Calculated properties

When MgTaPd14 intermetallic [P4/mmm] is calculated with DFT (r2SCAN), the CIELAB lightness is 84, the a* is 1, the b* value is 2 and the C* is 2.
When Mg6AuIn2 [P-62m] is calculated with DFT (r2SCAN), the CIELAB lightness is 90, the a* is 1, the b* value is -1 and the C* is 2.
We ran DFT (r2SCAN) on ordered Ba0.5Sr0.5Sn3 [P-6m2] and found that its CIELAB lightness is 83, its a* is 2, its b* value is -1 and its C* is 2.
We ran DFT (r2SCAN) on barium bismuth zinc oxide (Ba4Bi3ZnO12) [Im-3m] and found that its CIELAB lightness is 49, its a* is -5, its b* value is 3 and its C* is 6.
We ran DFT (r2SCAN) on Sr2RhAgN [P4/mmm] and found that its CIELAB lightness is 78, its a* is 0.00, its b* value is 3 and its C* is 3.
We ran DFT (r2SCAN) on Sc4InSnN [Cmcm] and found that its CIELAB lightness is 73, its a* is 1, its b* value is 3 and its C* is 3.
When La3Cu4As4O2 [I4/mmm] is calculated with DFT (r2SCAN), the CIELAB lightness is 75, the a* is -4, the b* value is 5 and the C* is 6.
When Ag5In6 [C2/m] is calculated with DFT (r2SCAN), the CIELAB lightness is 92, the a* is 2, the b* value is 1 and the C* is 2.
When calcium rhodium hydride (Ca4Rh3H12) [Im-3m] is calculated with DFT (r2SCAN), the CIELAB lightness is 73, the a* is 22, the b* value is 88 and the C* is 90.
We ran r2SCAN+rVV10 on NiTeSe [Cm] and found that its CIELAB lightness is 81, its a* is -1, its b* value is 4 and its C* is 4.
When La3Ge2Cl [Immm] is calculated with DFT (r2SCAN), the CIELAB lightness is 67, the a* is -1, the b* value is -3 and the C* is 3.
We ran DFT (r2SCAN) on Mg2Al intermetallic [C2/m] and found that its CIELAB lightness is 96, its a* is 0.00, its b* value is 0.00 and its C* is 0.00.